[r²SCAN+rVV10] Ba2CdCeS5 in Cmc2_1, orthorhombic: electron effective mass along a = 15 mₑ
[r²SCAN+rVV10] C6H15BaO13P3 in P-1, triclinic: electron effective mass along a = 1.6 mₑ
[DFT (r2SCAN)] K2CdP2O6 in C2/m: electron m* at 4° relative to the c axis = 0.40 mₑ, electron effective mass me* along the b direction = 0.52 mₑ, effective mass of conduction electrons along a direction inclined 4° to the reciprocal lattice vector a* = 1.7 mₑ
[r²SCAN+rVV10] I6PbSn2 in R-3m, rhombohedral: electron effective mass in the ab plane = 0.28 mₑ, effective mass of electrons along the crystallographic c axis = 9.9 mₑ
[DFT (r2SCAN)] BrCuHgS in Pbam, orthorhombic: electron effective mass me* along the b direction = 0.22 mₑ, electron effective mass along a = 0.23 mₑ, effective mass of electrons along the crystallographic c axis = 0.39 mₑ
[DFT (r2SCAN)] NaMn2Cr3S8 in R3m: electron effective mass in the ab plane = 0.63 mₑ, effective mass of electrons along the crystallographic c axis = 0.49 mₑ
[r²SCAN+rVV10] uranyl metaborate (UB2O6) in C2/c, monoclinic: electron effective mass me* along the b direction = 11 mₑ
[DFT (r2SCAN)] Ag3AuIn3O8 in P-1, triclinic: electron m* at 8° relative to [1−10] = 1.2 mₑ, electron m* at 13° relative to [11−1] = 7.9 mₑ, electron m* at 3° relative to the c axis = 38 mₑ
[r²SCAN+rVV10] C9H24Cl2N2O in P-1: electron m* at 6° relative to [110] = 1.3 mₑ, electron m* at 31° relative to [1−1−1] = 1.5 mₑ, electron m* at 14° relative to [1−11] = 2.5 mₑ
[DFT (r2SCAN)] Dy3Li4S8Y in R-3m, rhombohedral: electron effective mass in the ab plane = 0.46 mₑ, effective mass of electrons along the crystallographic c axis = 0.57 mₑ
[r²SCAN+rVV10] C22H28CuN2O10 in P-1, triclinic: electron effective mass along a = 9.9 mₑ
[DFT (r2SCAN)] distrontium cerium oxide (Sr2CeO4) in Pbam, orthorhombic: effective mass of electrons along the crystallographic c axis = 13 mₑ
[r²SCAN+U] CsF6Mo in Immm, orthorhombic: electron effective mass me* along the b direction = 34 mₑ, electron effective mass along a = 35 mₑ
[DFT (r2SCAN)] Cr2Na2Se6Sn in C2/m, monoclinic: effective mass mn* for electrons 4° away from the a axis = 0.88 mₑ, electron effective mass me* along the b direction = 1.1 mₑ, effective mass of electrons at an angle of 4° to the normal of the ab plane = 4.7 mₑ
[DFT (r2SCAN)] CsFO3U in P2_1/m, monoclinic: electron effective mass me* along the b direction = 6.3 mₑ
[r²SCAN+rVV10] AgCl3KRb in P2_1/m, monoclinic: electron effective mass me* along the b direction = 0.51 mₑ, electron m* at 2° relative to the c axis = 0.85 mₑ, effective mass of conduction electrons along a direction inclined 2° to the reciprocal lattice vector a* = 1.3 mₑ